First-principles data

| Compound | Space group | Case | Functional | Energy relative to the P2/m ordering with 25% unlike pairs [meV per atom] |
|---|---|---|---|---|
| HfZrCN | P2/m | P2/m order with 67% unlike pairs | SevenNet-l3i5 (machine-learned potential) | 3.685 |